Calculated properties

Formula & Symmetry & System & Theory & Remark & Result \\
\hline
isolated neutral La–Pb atom pair & - & most stable electronic state found, plus sign indicates excess positive charge on the Pb side & scalar-relativistic r2SCAN & - & dipole moment at a separation of 1.5 Å -6.44 D; dipole moment at a separation of 1.6 Å -6.15 D; dipole moment at a separation of 1.8 Å -3.76 D; dipole moment at a separation of 2 Å -2.13 D; dipole moment at a separation of 2.2 Å -3.17 D; dipole moment at a separation of 2.4 Å -4.58 D \\
wurtzite AlN & P63mc & Y on Al's site next to interstitial N, charge -1, Cs symmetry, local vibrational mode: the 2nd highest of 2, mainly a stretch of Al-N & r2SCAN & may lie within the host's longitudinal optical band & proportion of the vibrational mode's kinetic energy localised on the nitrogen of the defect 0.31; fraction of the mode's kinetic energy on one N atom 1.49 Å from the defect N atom 0.31; squared amplitude of the normalised mass-weighted eigenvector on one Al atom at a distance of 1.75 Å from the defect N 0.10; fractional contribution to the mode kinetic energy from an Al atom in the neighbourhood of the defect 0.10; vibration angle of the defect's N atom with respect to the c-axis 68 ° \\
rhombohedral perovskite LaAlO₃ & - & point defect Rh_Al & DD-RSH-CAM & - & emission FWHM at 300 K for electron capture in charge state +1 0.69 eV \\
Al(N(CH3)2)Cl2 adsorbed on Al/Cu-terminated η2-CuAl(001) (axes b < c < a) & - & - & RPBE//rev-vdW-DF2 & the same calculation in rev-vdW-DF2 missed its lab check & adsorption energy ΔE_ads (exothermic negative) -1.49 eV; energy of formation from Al(s), CH₄(g), NH₃(g), HCl(g) and H₂(g) -1.47 eV \\
Ge DB (Ge_2Si back-bonded) near SiO₂/relaxed Si₀.₂₅Ge₀.₇₅(001) & - & 0.5 Å into the Si0.25Ge0.75 from interface 2, total charge +1, reaction: Ge-H → bare Ge + H in a nearby bond & HISS & one path at one site in one model; the same calculation in HSE06 missed its lab check & TS energy w.r.t. neutral passivated site + h⁺ at E_VBM(Si₀.₂₅Ge₀.₇₅) 2.72 eV \\
HCOOH(ads) → HCOO(ads) + H(ads) on Me-amd-precovered (2.5 nm⁻²) Ir(111) & - & 1.61 nm² cell, Me-amd: N,N'-dimethylacetamidinate & optB88-vdW//rev-vdW-DF2 & the same calculation in rev-vdW-DF2 missed its lab check on clean surfaces' barriers; the barrier may be too high, as the path starts above the reactants' lowest state; it binds differently on the clean surface; the clean surface's cell may differ in width & change in apparent activation energy relative to the clean surface, both measured from the gas phase -0.16 eV \\
amorphous Al2O3 with 7.2 OH per nm² & - & N atom (bonded to 2 C and Ta; one of 4 alike) of intact adsorbed Ta(NMe2)5, coverage 0.45 per nm² & PBEsol ΔSCF on r2SCAN+rVV10 geometries & not checked against measurements; one small patch, and a learned potential made the glass; the surface is metastable, as it has a lower form; partly dissociated, with a bond stretched by over 18%; at best metastable, as a reacted form is lower; a bond of the surface opens & shift of the N 1s binding energy relative to N bonded to 2 C and Ta in gaseous Ta(NMe2)5, mean over 5 alike atoms -0.51 eV \\
polar o-ZrO₂ co-doped on the cation sublattice with Y (3.12%) and V (3.12%) & - & σ = 0, Zr₃₀YVO₆₄ SQS (one configuration), homogeneous P reversal through P4_2/nmc & HSE06 on r2SCAN+rVV10 geometries & - & calculated bandgap energy (at the transition state) 3.63 eV \\
bixbyite In2O3 & Ia-3 & Os on In's site, charge +1, spin 1, on the In site with 6 O at a mean 2.18 Å, about Ci symmetry, nucleus: O with 1 Os at 1.99 Å and 3 In at 2.22 to 2.29 Å, 1.99 Å from the atom with the most spin, mean of 2 alike & HSE06 & - & ¹⁷O A_iso -2.05 MHz; anisotropic ¹⁷O hyperfine coupling constant b (A∥ = a + 2b) 4.23 MHz; e²qQ/h for ¹⁷O -2.89 MHz; asymmetry parameter η 0.54; ∫(ρ↑ − ρ↓) dV over the atom's Voronoi cell 0.103 electrons; atomic s spin population ρs (PAW sphere) 0.001 electrons \\
hexagonal La2O3 & P-3m1 & Hf on La's site next to a vacancy of O, charge -3, spin 1, on the O site with 4 La at a mean 2.39 Å, about Cs symmetry, nucleus: O with 1 Hf at 2.04 Å and 3 La at 2.43 to 2.61 Å, 2.61 Å from the atom with the most spin & r2SCAN on HSE06 geometries & the ground state is unsure; the sign means little, as η is near 1 & e²qQ/h for ¹⁷O -0.95 MHz \\
shorted MIM capacitor with a wurtzite Al₀.₆₇Sc₀.₃₃N(0001) dielectric and Ir(111) electrodes & - & 8 cation planes thick, ordered alloy with zigzag chains of the rarer cation, fcc Ir strained to fit the film, abrupt single-domain model, polarized from bottom to top, with one N vacancy in the outermost layer at the top interface, one per 55 Å², neutral cell & PBEsol on r2SCAN+rVV10 geometries & not checked against measurements & uncorrected vacancy formation energy referenced to N₂ at 0 K 2.03 eV \\
tetragonal TiTaN₂ & No. 141 & migration of the hydrogen interstitial, quantum tunneling not included, direction of highest diffusivity, lying in the (001) plane, H₂ pressure of 1 bar, extrapolated from the dilute limit neglecting compound formation & r2SCAN+rVV10 + harmonic transition-state theory on rescaled r2SCAN geometries and vibrations & not checked against measurements; the real crystal is probably full of vacancies, unlike this ideal one & common logarithm of the permeability coefficient in atoms per metre per second at 100 °C -18.4; common logarithm of the permeability coefficient in atoms per metre per second at 400 °C -1.9; common logarithm of the permeability coefficient in atoms per metre per second at 800 °C 5.8 \\
zinc-blende GaAs & F-43m & Be on Ga's site next to a vacancy of As, net spin 0 μB at charge 0 and 1 μB at charge -1, in a metastable form at charge 0 & HSE06 + one-dimensional multiphonon theory & one charge is never the lowest (negative U); one vibration describes it poorly; such values missed their lab check badly, and real capture can be far faster & σn (direct multiphonon, 300 K, q = 0) 7.7e-16 cm²; σn (direct multiphonon, 150 K, q = 0) 4.5e-16 cm²; σn (direct multiphonon, 450 K, q = 0) 7.8e-16 cm²; nonradiative electron capture coefficient at 300 K, direct multiphonon emission, for a center initially in charge state 0 3.6e-08 cm³/s; local Arrhenius activation energy of the electron-capture cross-section σn at about 300 K, trap charge 0 before capture 0.01 eV \\
a-In–Ga–Zn–O with cation ratio In:Ga:Zn = 3:1:1 & - & O atom (neighbours Zn at 1.96 Å (which has 4 O), Zn at 2.05 Å (4 O), In at 2.15 Å (6 O), In at 2.21 Å (6 O)), quenched, defect-free, sample ID 5, 1 eV broadening applied, energy calibrant: measured ZnO peak & r2SCAN with a full core hole & such values missed their lab check; a learned potential made the glass & leading-edge position of the O K-edge XAS at σ_abs = 0.25 Mb 531.97 eV; E_centroid (O K-edge XAS, 528–548 eV) 538.30 eV; X-ray absorption peak energy Ep (O K edge, 1st of 2 peaks) 534.0 eV; hν at the 2nd of 2 O K-edge absorption maxima 537.6 eV \\
HfCpCl3 adsorbed on Si-terminated HfSi(210) (axes b < c < a) & - & - & rev-vdW-DF2 & - & minimum bond length from adsorbed-species hafnium to surface silicon 2.77 Å; nearest-neighbor distance from adsorbate Hf to surface Hf 3.45 Å; minimum bond length from adsorbed-species chlorine to surface hafnium 2.46 Å; maximum Hf-C bond length within the adsorbate 2.58 Å; length of the longest C-C bond within the adsorbed species 1.43 Å; maximum Hf-Cl bond length within the adsorbate 2.68 Å \\
(101) face of α-cristobalite (SiO₂) bearing 4.9 single silanols (≡Si–OH) per square nanometre & - & reaction O-SiH2(NHtBu)* + NH2 → O-SiH(NHtBu)* + NH3 (hydrogen abstraction by a radical; following O-H* + SiH2(NHtBu)2 → O-SiH2(NHtBu)* + tBuNH2; the grafted Si is bonded to one O of the surface), cell area 1.63 nm² & r2SCAN+rVV10 & not checked against measurements; depends by tenths of an eV on whether the radical is hydrogen-bonded; depends on whether the radical takes a hydrogen bond & barrier height ΔE‡ referenced to the adsorbed reactant state 0.44 eV; E(TS) − E(separated reactants) -0.08 eV; reverse activation barrier Ea,r with respect to the adsorbed products 1.36 eV; overall activation energy (maximum energy increase from any state to any later state, including desorption) 0.66 eV \\
attack of OH⁻ on SiF₃-CH₂CH₂SiH₃ (a cluster representing SiC or SiCO) with Si–C cleavage in water & - & 1 M etchant, 3 more waters treated explicitly, associative channel, distinct from the lowest-lying path found & r2SCAN-D4/SMD//B3LYP-D4 & this method missed its lab check; rough, as a constrained structure stands in for a saddle & Gibbs free energy barrier at 25 °C (largest rise from the reactants or any preceding minimum) 130.7 kJ mol⁻¹ \\
wurtzite Al0.75Sc0.25N with O on 6.25% of the anion sites and compensating vacancies on 2.08% of the cation sites & - & (0001) film at 0% biaxial strain, one quasi-random Al35Sc12N45O3 cell, lowest unconstrained path found for polarization reversal in 48 formula units & HSE06 on r2SCAN+rVV10 geometries & - & calculated bandgap energy (at the transition state) 4.46 eV \\
thermal atomic layer deposition of TiN from Ti(C₆H₆)₂, followed by H₂ and then NH₃, on the mixed N/Ti-terminated TiN(100) surface & - & doses: 10 Pa for 2 s then 100 Pa for 10 s then 100 Pa for 10 s, with 5 s purges & a mean-field microkinetic model on rev-vdW-DF2 (worse than guessing on published processes) & this model missed its lab check; the model lacks some of a nitride's states, so a lack of growth may be false; growth from the precursor alone may be false; the model has no sink for the precursor's carbon, so any that stays limits growth; self-limited growth & net number of N atoms deposited per unit area per cycle at 300 °C 0.17 atoms/nm²; net number of Ti atoms deposited per unit area per cycle at 300 °C 0.17 atoms/nm² \\
N-for-O substitution near the SiO₂/Si₃N₄ interface & - & 0.3 Å deep in the a-SiO₂ layer measured from interface 2, bonded to 2 Si & HISS & one site in one model; the same calculation in HSE06 missed its lab check & 0/-1 CTL referenced to the VBM of amorphous Si₃N₄ 1.01 eV \\
aqueous cleavage of the Si-O bond of Si(OH)3-OAs(OH)2 (a cluster model of arsenic-doped oxide) by HO2⁻ (keeping its O-O bond) & - & 3 additional explicit water molecules, 1 M etchant, associative mechanism & ωB97M-V/SMD//B3LYP-D4 & this method missed its lab check & Gibbs free energy barrier at 25 °C (largest rise from the reactants or any preceding minimum) 39.3 kJ mol⁻¹; common logarithm of the transition-state theory (TST) rate per bond per second in 1 molar etchant at 25 °C 5.9; log10 k_Eyring (second order, per bond, k in L mol⁻¹ s⁻¹, dilute limit, 25 °C) 8.0 \\
non-crystalline In-Ga oxide of metal composition In:Ga = 3:1 & - & O atom (bonded to 1 In and 2 Ga at 1.82 to 2.14 Å), non-defective cell, melt-quench realization 8 & r2SCAN & such values missed their lab check; a learned potential made the glass & NQCC C_Q for ¹⁷O 5.84 MHz; electric field gradient asymmetry parameter 0.46 \\
wurtzite ZnO & P63mc & Ag on Zn's site next to a vacancy of Zn, net spin 1 μB at charge 0 and 0 μB at charge -1 & DD-r2SCAN & - & (0/-) level relative to the valence band maximum 1.24 eV; (0/-) level's depth below the conduction band minimum 2.11 eV \\
a parallel bilayer of CdI2-type ZnBr2 on ZrSe2 midway between AbC AbC and AbC BcA stacking & - & sites lettered from the bottom, anions in capitals, strained to a common lattice & HSE06-D3(BJ) on r2SCAN+rVV10 geometries & not checked against measurements; sensitive to the layer spacing, which this method didn't relax & total energy relative to the AbC AbC-stacked bilayer 25.83 meV per unit cell \\